Calculations on m = 5 monophosphate tungsten bronze (W₅O₁₁(PO₄)₂) in P2₁/c with r²SCAN+U yield a volumetric mass density of 5.95 g/cm³. With r2SCAN, we obtain for LuCd₂ in P6/mmm a reflectivity (450 nm) of 48 %, a reflectivity (550 nm) of 50 %, a reflectivity (633 nm) of 61 % and a reflectivity (650 nm) of 62 %.